| Compound | Symmetry | Case | Method | Ionisation energy [eV] |
|---|---|---|---|---|
| YInAl2N4 | R3m | (11-20) surface, 7.8 Å film | DFT (PBE) | 3.78 |